{"compound": "Be₄AlAsSe₄", "space_group": "I-4", "method": "r²SCAN", "magnetic moment per atom [Bohr magnetons per atom]": 0.00}
{"compound": "BiGeTe3", "space_group": "R-3", "method": "r2SCAN+rVV10", "magnetic moment per atom [Bohr magnetons per atom]": 0.00}
{"compound": "YSc3", "space_group": "Cmcm", "method": "r²SCAN", "magnetic moment per atom [Bohr magnetons per atom]": 0.00}
{"compound": "Li2Cu7V3Te12", "space_group": "Cmm2", "method": "r2SCANh", "magnetic moment per atom [Bohr magnetons per atom]": 0.00}
{"compound": "KSbO3", "space_group": "R-3", "method": "r²SCAN", "magnetic moment per atom [Bohr magnetons per atom]": 0.00}
{"compound": "ScSiSe3", "space_group": "P-31m", "method": "r2SCAN+rVV10", "magnetic moment per atom [Bohr magnetons per atom]": 0.00}
{"compound": "Hf₃Be₂C₄", "space_group": "R-3m", "method": "r²SCAN", "magnetic moment per atom [Bohr magnetons per atom]": 0.00}
{"compound": "Ca3PdO4", "space_group": "Cmce", "method": "r2SCAN+rVV10", "magnetic moment per atom [Bohr magnetons per atom]": 0.00}
{"compound": "InGaN₂", "space_group": "I-42d", "method": "r2SCAN+rVV10", "magnetic moment per atom [Bohr magnetons per atom]": 0.00}
{"compound": "Ga2SbP", "space_group": "I-42d", "method": "r2SCAN+rVV10", "magnetic moment per atom [Bohr magnetons per atom]": 0.00}
{"compound": "Ca₄(O₂)F₆", "space_group": "Cmmm", "method": "r2SCAN+rVV10", "magnetic moment per atom [Bohr magnetons per atom]": 0.00}
{"compound": "CdGa2GeAs4", "space_group": "I-4", "method": "r2SCAN+rVV10", "magnetic moment per atom [Bohr magnetons per atom]": 0.00}
{"compound": "Ba₂Ge₂Te₅", "space_group": "Pna2₁", "method": "r2SCAN+rVV10", "magnetic moment per atom [Bohr magnetons per atom]": 0.00}
{"compound": "Be₃I₄Br₂", "space_group": "I-42d", "method": "HSE06+D3", "magnetic moment per atom [Bohr magnetons per atom]": 0.00}
{"compound": "Ti₃MoN₄", "space_group": "P6₃/mmc", "method": "r²SCAN", "magnetic moment per atom [Bohr magnetons per atom]": 0.00}
{"compound": "YWB₄", "space_group": "P6/mmm", "method": "r²SCAN", "magnetic moment per atom [Bohr magnetons per atom]": 0.00}
{"compound": "TlBaYSi₃O₉", "space_group": "P-1", "method": "r²SCAN", "magnetic moment per atom [Bohr magnetons per atom]": 0.00}
{"compound": "PaRhSn", "space_group": "P-62m", "method": "r²SCAN", "remark": "the magnetic order is undecided", "magnetic moment per atom [Bohr magnetons per atom]": 0.34}
{"compound": "SrCa6Pd3O12", "space_group": "P1", "method": "r²SCAN", "magnetic moment per atom [Bohr magnetons per atom]": 0.00}
{"compound": "Rb₄RuF₆", "space_group": "R-3c", "method": "r²SCAN", "magnetic moment per atom [Bohr magnetons per atom]": 0.00}
{"compound": "Cs₂TlPbF₆", "space_group": "Fm-3m", "method": "r2SCAN+rVV10", "magnetic moment per atom [Bohr magnetons per atom]": 0.00}
{"compound": "RaPbF₆", "space_group": "P2₁/c", "method": "r²SCAN", "magnetic moment per atom [Bohr magnetons per atom]": 0.00}
{"compound": "ZrMoTeSeS₂", "space_group": "P-3m1", "method": "rev-vdW-DF2", "magnetic moment per atom [Bohr magnetons per atom]": 0.00}
{"compound": "GaSbS", "space_group": "Pnma", "method": "r2SCAN+rVV10", "magnetic moment per atom [Bohr magnetons per atom]": 0.00}